Ba2TiPbO6 in P4/mmm; MACE-MPA-0 (machine-learned potential); elastic constant C44: 66.12 GPa; Poisson's ratio (Hill average): 0.262; longitudinal speed of sound in a polycrystal: 5.538 km/s; transverse speed of sound in a polycrystal: 3.144 km/s; elastic Debye temperature: 424.3 K
Pb2CdSn2S5 in R-3m; PET-OMat-S (machine-learned potential); elastic constant C44: 14.05 GPa; Poisson's ratio (Hill average): 0.424; longitudinal speed of sound in a polycrystal: 3.301 km/s; transverse speed of sound in a polycrystal: 1.199 km/s; elastic Debye temperature: 138.8 K